Calculated properties

| formula | case | theory | remark | BE(Hf 4f7/2) relative to E_vac of the surface prior to adsorption (single-line experimental calibration) [eV] |
|---|---|---|---|---|
| bare monoclinic HfO2(001) | surface Hf atom (bonded to 6 O; 0.8 Å below the adsorbate-free surface's top heavy atom) beside intact adsorbed Si2H6, coverage 0.95 per nm² | r2SCAN ΔSCF on r2SCAN+rVV10 geometries | its lab check passed, but had no case like this; the surface is metastable, as it has a lower form; its calibration, in a metal, may not carry over; at best metastable, as a reacted form is lower; a bond of the surface opens; less sure for a transition metal in a compound | 22.20 |